Computed values

Task: estimate the r2SCAN + T-matrix result for the silicon interstitial (Si_i) in cubic AlSb (charge state +2) (remark: not checked against measurements; the defect's scattering is probably a little low; a charged defect's resonance can depend on the cell's size).
Answer: lowest resonant phonon-scattering frequency (sharp or broad, from the scattering phase shifts) 3.1 THz

Q: What does HSE06 (partly with r2SCAN force constants) + T-matrix give for manganese on a lattice site (MnSi) in diamond cubic Si [No. 227] (charge-neutral, N↑ − N↓ = 3) (remark: not checked against measurements; leaves out scattering by the defect's spin or reorientation; rough, as its electronic state depends on the k-points)?
A: The lowest resonant phonon-scattering frequency (sharp or broad, from the scattering phase shifts) is 1.8 THz.

Q: What does r2SCAN + T-matrix give for silver incorporated on the carbon sublattice (AgC) in zincblende CSi (charge state +3) (remark: not checked against measurements; the defect's scattering is probably a little low; a charged defect's resonance can depend on the cell's size)?
A: The lowest resonant phonon-scattering frequency (sharp or broad, from the scattering phase shifts) is 2.2 THz.

Task: estimate the r2SCAN + T-matrix result for iridium incorporated on the aluminum sublattice (IrAl) in wurtzite AlN (q = -1, 3 unpaired spins) (remark: not checked against measurements; the defect's scattering is probably a little low; a charged defect's resonance can depend on the cell's size; leaves out scattering by the defect's spin or reorientation).
Answer: lowest resonant phonon-scattering frequency (sharp or broad, from the scattering phase shifts) 1.9 THz